Computed values

At the r²SCAN+rVV10 level, MnN4H8Cl2 (C2/m) shows a root-mean-square displacement of Mn along one axis at 298 K of 0.131 Å, a root-mean-square displacement of N along one axis at 298 K of 0.136 Å, a root-mean-square displacement of H along one axis at 298 K of 0.209 Å and a root-mean-square displacement of Cl along one axis at 298 K of 0.138 Å. At the DFT (r2SCAN) level, ordered In₀.₁₂₅Ga₀.₈₇₅N (Cm, No. 8) shows a CBM shift per unit temperature at 300 K excluding lattice expansion of -0.13 meV/K, a CBM ZPR (fixed lattice) of -74 meV and a conduction band edge shift at 300 K (fixed lattice) of -96 meV.